the reaction TaH3Cp2(g) + 2 SiH3N(CH3)2(g) → TaSi2(s) + 2 CpH(g) + 2 CH3NCH2(g) + 9/2 H2(g) by RPBE//rev-vdW-DF2 (remark: this method missed its lab check, putting depositions too far uphill) -> ZPE-uncorrected reaction energy (electronic energies only) 1.71 eV, reaction Gibbs energy at 200 °C with all gaseous species at partial pressures of 1 bar -2.13 eV, reaction Gibbs energy at 300 °C with all gaseous species at partial pressures of 1 bar -2.84 eV, reaction Gibbs energy at 400 °C with all gaseous species at partial pressures of 1 bar -3.55 eV
reaction 2 [AlH(CH3)2]2(g) + 1/3 [CuI]3(g) → CuAl(s) + 2 Al(CH3)3(g) + Al(CH3)2I(g) + 2 H2(g) by r2SCAN+rVV10//rev-vdW-DF2 (remark: this method missed its lab check, putting depositions too far uphill) -> ZPE-uncorrected reaction energy (electronic energies only) -0.11 eV, reaction Gibbs energy at 200 °C with all gaseous species at partial pressures of 1 bar -2.02 eV, reaction Gibbs energy at 300 °C with all gaseous species at partial pressures of 1 bar -2.38 eV, reaction Gibbs energy at 400 °C with all gaseous species at partial pressures of 1 bar -2.75 eV
reaction Co(iPr-amd)2(g) + 17/10 SiH4(g) → Co(s) + 17/10 SiH3N(C(CH3)(NCH(CH3)2))(CH(CH3)2)(g) + 1/4 CH3CH2CH3(g) + 3/5 HCN(g) + 21/20 CH4(g), iPr-amd: N,N'-diisopropylacetamidinate by optB88-vdW//rev-vdW-DF2 (remark: this method missed its lab check, putting depositions too far uphill) -> ZPE-uncorrected reaction energy (electronic energies only) -1.87 eV, reaction Gibbs energy at 200 °C with all gaseous species at partial pressures of 1 bar -2.63 eV, reaction Gibbs energy at 300 °C with all gaseous species at partial pressures of 1 bar -2.80 eV, reaction Gibbs energy at 400 °C with all gaseous species at partial pressures of 1 bar -2.96 eV
the reaction TiI4(g) + 2 SiH3N(CH3)2(g) → TiSi(s) + SiI4(g) + 2 HN(CH3)2(g) + 2 H2(g) by RPBE//rev-vdW-DF2 (remark: this method missed its lab check, putting depositions too far uphill) -> ZPE-uncorrected reaction energy (electronic energies only) 0.68 eV, reaction Gibbs energy at 200 °C with all gaseous species at partial pressures of 1 bar -0.18 eV, reaction Gibbs energy at 300 °C with all gaseous species at partial pressures of 1 bar -0.37 eV, reaction Gibbs energy at 400 °C with all gaseous species at partial pressures of 1 bar -0.56 eV
the reaction MoO2Br2(g) + 3 SiHCl3(g) + 5 H2(g) → MoSi2(s) + SiBr2(g) + 9 HCl(g) + 2 H2O(g) by r2SCAN+rVV10//rev-vdW-DF2 (remark: this method missed its lab check, putting depositions too far uphill) -> ZPE-uncorrected reaction energy (electronic energies only) 6.29 eV, reaction Gibbs energy at 200 °C with all gaseous species at partial pressures of 1 bar 4.40 eV, reaction Gibbs energy at 300 °C with all gaseous species at partial pressures of 1 bar 3.94 eV, reaction Gibbs energy at 400 °C with all gaseous species at partial pressures of 1 bar 3.50 eV
reaction Cu(hfac)(cod)(g) + 3 Al(C2H5)3(g) → CuAl2(s) + Al(C2H5)2(hfac)(g) + cod(g) + 7 C2H4(g) + 7/2 H2(g), cod: 1,5-cyclooctadiene, hfac: hexafluoroacetylacetonate by rev-vdW-DF2 (remark: this method missed its lab check, putting depositions too far uphill) -> ZPE-uncorrected reaction energy (electronic energies only) 3.72 eV, reaction Gibbs energy at 200 °C with all gaseous species at partial pressures of 1 bar -2.43 eV, reaction Gibbs energy at 300 °C with all gaseous species at partial pressures of 1 bar -3.51 eV, reaction Gibbs energy at 400 °C with all gaseous species at partial pressures of 1 bar -4.57 eV
reaction Pt(MeCp)(CH3)3(g) + 13 O2(g) → Pt(s) + 9 CO2(g) + 8 H2O(g) by RPBE//rev-vdW-DF2 (remark: this method missed its lab check, putting depositions too far uphill) -> ZPE-uncorrected reaction energy (electronic energies only) -53.95 eV, reaction Gibbs energy at 200 °C with all gaseous species at partial pressures of 1 bar -55.12 eV, reaction Gibbs energy at 300 °C with all gaseous species at partial pressures of 1 bar -55.43 eV, reaction Gibbs energy at 400 °C with all gaseous species at partial pressures of 1 bar -55.75 eV
reaction Cu(hfac)(cod)(g) + Zn(C2H5)2(g) → Cu(s) + Zn(C2H5)(hfac)(g) + cod(g) + 1/2 C2H4(g) + 1/2 C2H6(g), cod: 1,5-cyclooctadiene, hfac: hexafluoroacetylacetonate by optB88-vdW//rev-vdW-DF2 (remark: this method missed its lab check, putting depositions too far uphill) -> ZPE-uncorrected reaction energy (electronic energies only) -0.68 eV, reaction Gibbs energy at 200 °C with all gaseous species at partial pressures of 1 bar -1.47 eV, reaction Gibbs energy at 300 °C with all gaseous species at partial pressures of 1 bar -1.63 eV, reaction Gibbs energy at 400 °C with all gaseous species at partial pressures of 1 bar -1.78 eV
reaction Ir(CH2CHCH2)(CO)3(g) + 1/2 O3(g) → Ir(s) + CH2CCH2(g) + 3 CO(g) + 1/2 O2(g) + 1/2 H2O(g) by optB88-vdW//rev-vdW-DF2 (remark: this method missed its lab check, putting depositions too far uphill) -> ZPE-uncorrected reaction energy (electronic energies only) 1.28 eV, reaction Gibbs energy at 200 °C with all gaseous species at partial pressures of 1 bar -1.37 eV, reaction Gibbs energy at 300 °C with all gaseous species at partial pressures of 1 bar -1.88 eV, reaction Gibbs energy at 400 °C with all gaseous species at partial pressures of 1 bar -2.37 eV
reaction Rh(acac)3(g) + 69/2 O3(g) → Rh(s) + 15 CO2(g) + 69/2 O2(g) + 21/2 H2O(g), acac: acetylacetonate by RPBE//rev-vdW-DF2 (remark: this method missed its lab check, putting depositions too far uphill) -> ZPE-uncorrected reaction energy (electronic energies only) -121.88 eV, reaction Gibbs energy at 200 °C with all gaseous species at partial pressures of 1 bar -138.47 eV, reaction Gibbs energy at 300 °C with all gaseous species at partial pressures of 1 bar -142.00 eV, reaction Gibbs energy at 400 °C with all gaseous species at partial pressures of 1 bar -145.45 eV
the reaction ScCp3(g) + 1/2 Si2H6(g) → ScSi(s) + 3 CpH(g) by RPBE//rev-vdW-DF2 (remark: this method missed its lab check, putting depositions too far uphill) -> ZPE-uncorrected reaction energy (electronic energies only) 0.75 eV, reaction Gibbs energy at 200 °C with all gaseous species at partial pressures of 1 bar -0.31 eV, reaction Gibbs energy at 300 °C with all gaseous species at partial pressures of 1 bar -0.54 eV, reaction Gibbs energy at 400 °C with all gaseous species at partial pressures of 1 bar -0.77 eV
Ti(CH3)Cl3(g) + 4 SiH2Cl2(g) = TiSi2(s) + 2 SiCl2(g) + CH4(g) + 7 HCl(g) by rev-vdW-DF2 (remark: this method missed its lab check, putting depositions too far uphill) -> ZPE-uncorrected reaction energy (electronic energies only) 6.81 eV, reaction Gibbs energy at 200 °C with all gaseous species at partial pressures of 1 bar 3.73 eV, reaction Gibbs energy at 300 °C with all gaseous species at partial pressures of 1 bar 3.12 eV, reaction Gibbs energy at 400 °C with all gaseous species at partial pressures of 1 bar 2.50 eV
reaction 11/3 Al(CH3CH(CH2)CH3)3(g) + 1/2 [NiCl2]2(g) → NiAl3(s) + 2/3 AlCl3(g) + 11 CH3C(CH2)CH3(g) + 11/2 H2(g) by r2SCAN+rVV10//rev-vdW-DF2 (remark: this method missed its lab check, putting depositions too far uphill) -> ZPE-uncorrected reaction energy (electronic energies only) 4.34 eV, reaction Gibbs energy at 200 °C with all gaseous species at partial pressures of 1 bar -6.14 eV, reaction Gibbs energy at 300 °C with all gaseous species at partial pressures of 1 bar -7.99 eV, reaction Gibbs energy at 400 °C with all gaseous species at partial pressures of 1 bar -9.85 eV
conversion of one WF6(g) with 3 CH3CH(CH3)OH(g) to W(s), releasing 3 CH3C(CH3)O(g) and 6 HF(g) by optB88-vdW//rev-vdW-DF2 (remark: this method missed its lab check, putting depositions too far uphill) -> ZPE-uncorrected reaction energy (electronic energies only) 5.31 eV, reaction Gibbs energy at 200 °C with all gaseous species at partial pressures of 1 bar 1.27 eV, reaction Gibbs energy at 300 °C with all gaseous species at partial pressures of 1 bar 0.51 eV, reaction Gibbs energy at 400 °C with all gaseous species at partial pressures of 1 bar -0.25 eV
reaction Ni(Me-amd)2(g) + 8 O3(g) → Ni(s) + 4 CO2(g) + 4 HCN(g) + 7 H2(g) + 8 O2(g), Me-amd: N,N'-dimethylacetamidinate by RPBE//rev-vdW-DF2 (remark: this method missed its lab check, putting depositions too far uphill) -> ZPE-uncorrected reaction energy (electronic energies only) -21.94 eV, reaction Gibbs energy at 200 °C with all gaseous species at partial pressures of 1 bar -32.55 eV, reaction Gibbs energy at 300 °C with all gaseous species at partial pressures of 1 bar -34.44 eV, reaction Gibbs energy at 400 °C with all gaseous species at partial pressures of 1 bar -36.33 eV
reaction Ti(N(CH3)2)2Cl2(g) + (CH3)3CNH2(g) → TiN(s) + 1/2 CH3CH(CH3)CH3(g) + 1/2 CH3C(CH2)CH3(g) + HN(CH3)2(g) + CH3NCH2(g) + 2 HCl(g) by RPBE//rev-vdW-DF2 (remark: this method missed its lab check, putting depositions too far uphill) -> ZPE-uncorrected reaction energy (electronic energies only) 1.94 eV, reaction Gibbs energy at 200 °C with all gaseous species at partial pressures of 1 bar -0.34 eV, reaction Gibbs energy at 300 °C with all gaseous species at partial pressures of 1 bar -0.73 eV, reaction Gibbs energy at 400 °C with all gaseous species at partial pressures of 1 bar -1.13 eV
the reaction Ni(CH2CHCH2)2(g) → Ni(s) + 7/2 C(s) + 5/2 CH4(g) by rev-vdW-DF2 (remark: this method missed its lab check, putting depositions too far uphill) -> ZPE-uncorrected reaction energy (electronic energies only) -3.86 eV, reaction Gibbs energy at 200 °C with all gaseous species at partial pressures of 1 bar -4.63 eV, reaction Gibbs energy at 300 °C with all gaseous species at partial pressures of 1 bar -4.77 eV, reaction Gibbs energy at 400 °C with all gaseous species at partial pressures of 1 bar -4.91 eV
the reaction 2 Co(acac)2(g) + 7 SiCl4(g) → Co2Si(s) + 6 SiCl2(g) + 6 C2H2(g) + 8 CO(g) + 16 HCl(g), acac: acetylacetonate by r2SCAN+rVV10//rev-vdW-DF2 (remark: this method missed its lab check, putting depositions too far uphill) -> ZPE-uncorrected reaction energy (electronic energies only) 51.82 eV, reaction Gibbs energy at 200 °C with all gaseous species at partial pressures of 1 bar 28.42 eV, reaction Gibbs energy at 300 °C with all gaseous species at partial pressures of 1 bar 24.17 eV, reaction Gibbs energy at 400 °C with all gaseous species at partial pressures of 1 bar 19.93 eV
the reaction ZrI4(g) + 8 SiH3Cl(g) → ZrSi2(s) + 4 SiCl2(g) + 2 SiI2(g) + 12 H2(g) by r2SCAN+rVV10//rev-vdW-DF2 (remark: this method missed its lab check, putting depositions too far uphill) -> ZPE-uncorrected reaction energy (electronic energies only) 10.07 eV, reaction Gibbs energy at 200 °C with all gaseous species at partial pressures of 1 bar 4.21 eV, reaction Gibbs energy at 300 °C with all gaseous species at partial pressures of 1 bar 3.13 eV, reaction Gibbs energy at 400 °C with all gaseous species at partial pressures of 1 bar 2.03 eV
reaction 13/3 Al(CH3)3(g) + ZrF4(g) → ZrAl3(s) + 4/3 AlF3(g) + 13/2 C2H6(g) by RPBE//rev-vdW-DF2 (remark: this method missed its lab check, putting depositions too far uphill) -> ZPE-uncorrected reaction energy (electronic energies only) -3.89 eV, reaction Gibbs energy at 200 °C with all gaseous species at partial pressures of 1 bar -3.32 eV, reaction Gibbs energy at 300 °C with all gaseous species at partial pressures of 1 bar -3.30 eV, reaction Gibbs energy at 400 °C with all gaseous species at partial pressures of 1 bar -3.26 eV
reaction Ti(CH3CH(CH3)O)4(g) + 1/2 [AlI3]2(g) + 3/2 H2(g) → TiAl(s) + 2 CH3CH(CH3)OH(g) + 2 CH3C(CH3)O(g) + 3 HI(g) by r2SCAN+rVV10//rev-vdW-DF2 (remark: this method missed its lab check, putting depositions too far uphill) -> ZPE-uncorrected reaction energy (electronic energies only) 8.63 eV, reaction Gibbs energy at 200 °C with all gaseous species at partial pressures of 1 bar 5.24 eV, reaction Gibbs energy at 300 °C with all gaseous species at partial pressures of 1 bar 4.59 eV, reaction Gibbs energy at 400 °C with all gaseous species at partial pressures of 1 bar 3.96 eV
reaction Ru(Me-amd)2(CO)2(g) + 17/2 O2(g) → Ru(s) + 6 CO2(g) + 4 HCN(g) + 7 H2O(g), Me-amd: N,N'-dimethylacetamidinate by r2SCAN+rVV10//rev-vdW-DF2 (remark: this method missed its lab check, putting depositions too far uphill) -> ZPE-uncorrected reaction energy (electronic energies only) -28.86 eV, reaction Gibbs energy at 200 °C with all gaseous species at partial pressures of 1 bar -34.13 eV, reaction Gibbs energy at 300 °C with all gaseous species at partial pressures of 1 bar -35.17 eV, reaction Gibbs energy at 400 °C with all gaseous species at partial pressures of 1 bar -36.20 eV
reaction Mo(acac)3(g) + 5/4 CH3CH2OH(g) → Mo(s) + 7/2 CH3CCC(CH3)O(g) + 15/4 H2O(g), acac: acetylacetonate by rev-vdW-DF2 (remark: this method missed its lab check, putting depositions too far uphill) -> ZPE-uncorrected reaction energy (electronic energies only) 8.49 eV, reaction Gibbs energy at 200 °C with all gaseous species at partial pressures of 1 bar 3.55 eV, reaction Gibbs energy at 300 °C with all gaseous species at partial pressures of 1 bar 2.59 eV, reaction Gibbs energy at 400 °C with all gaseous species at partial pressures of 1 bar 1.65 eV
the reaction Co(CO)4(g) + 2 SiH3Cl(g) → CoSi(s) + SiCl2(g) + 4 CO(g) + 3 H2(g) by optB88-vdW//rev-vdW-DF2 (remark: this method missed its lab check, putting depositions too far uphill) -> ZPE-uncorrected reaction energy (electronic energies only) 2.48 eV, reaction Gibbs energy at 200 °C with all gaseous species at partial pressures of 1 bar -0.79 eV, reaction Gibbs energy at 300 °C with all gaseous species at partial pressures of 1 bar -1.41 eV, reaction Gibbs energy at 400 °C with all gaseous species at partial pressures of 1 bar -2.02 eV